compound & symmetry & method & magnetic moment per atom [μ_B/atom] \\
\hline
LiNbO3-type ZnGeO3 & R3c, rhombohedral & DFT (r2SCAN) & 0.00 \\
Hf4C3N & I4/mmm, tetragonal & DFT (r2SCAN) & 0.00 \\
Sb12SiO20 & I23, cubic & DFT (r2SCAN) & 0.00 \\
Y2CuTe & Cmcm, orthorhombic & hybrid DFT (HSE06) & 0.00 \\